* Al1 As2 Ga2 Sb1 (100) surface in Pmn2_1, No. 31, 8.2 Å thick film: DFT (PBEsol) ionization energy 4.96 eV
* Na3Sn, (100) film, about 10 Å thick, with La for the outermost Na: DFT (PBEsol) vacuum work function 2.87 eV
* MgAg2 in C2/m, (110) surface, 8.9 Å film: DFT-LDA vacuum work function 4.11 eV
* Se1 Te1 W1 in P-3m1, No. 164, freestanding sheet, 3-layer-thick film: DFT-LDA (remark: doubtful) ionization energy 4.38 eV